{"formula": "CaCu5-type YNi5", "xc": "DFT (r2SCAN)", "ħω_p [eV]": 4.39, "square root of the mean-square Fermi velocity [×10⁵ m/s]": 3.68, "figure of merit ρ0λ [×10⁻¹⁶ Ω m²]": 10.6, "minimum plasma frequency [eV]": 4.17, "highest plasma frequency ωp in any direction [eV]": 4.81, "product of resistivity and electron mean free path along the most favourable axis [×10⁻¹⁶ Ω m²]": 8.57}
{"formula": "HfNbMo2", "sg": "P4/mmm", "xc": "DFT (r2SCAN)", "ħω_p [eV]": 7.01, "square root of the mean-square Fermi velocity [×10⁵ m/s]": 5.31, "figure of merit ρ0λ [×10⁻¹⁶ Ω m²]": 6.10, "minimum plasma frequency [eV]": 6.99, "highest plasma frequency ωp in any direction [eV]": 7.01, "product of resistivity and electron mean free path along the most favourable axis [×10⁻¹⁶ Ω m²]": 6.07}
{"formula": "Sr2NiCu3Sb4", "sg": "P-4m2", "xc": "DFT (r2SCAN)", "ħω_p [eV]": 4.32, "square root of the mean-square Fermi velocity [×10⁵ m/s]": 6.00, "figure of merit ρ0λ [×10⁻¹⁶ Ω m²]": 17.6, "minimum plasma frequency [eV]": 2.82, "highest plasma frequency ωp in any direction [eV]": 4.90, "product of resistivity and electron mean free path along the most favourable axis [×10⁻¹⁶ Ω m²]": 14.1}
{"formula": "Eu2Ge", "sg": "Pnma", "xc": "DFT (r2SCAN)", "ħω_p [eV]": 0.64, "square root of the mean-square Fermi velocity [×10⁵ m/s]": 1.63, "figure of merit ρ0λ [×10⁻¹⁶ Ω m²]": 216, "minimum plasma frequency [eV]": 0.61, "highest plasma frequency ωp in any direction [eV]": 0.70, "product of resistivity and electron mean free path along the most favourable axis [×10⁻¹⁶ Ω m²]": 204}